Formula; Method; Remark; log10 k_des (s⁻¹) at 200 °C; log10 k_des (s⁻¹) at 300 °C; log10 k_des (s⁻¹) at 400 °C
SiH(CH₃)₃ on the (111) surface of copper; detailed balance with unit sticking on optB88-vdW//rev-vdW-DF2; the same calculation in rev-vdW-DF2 missed its lab check on binding energies; 9.1; 10.1; 10.8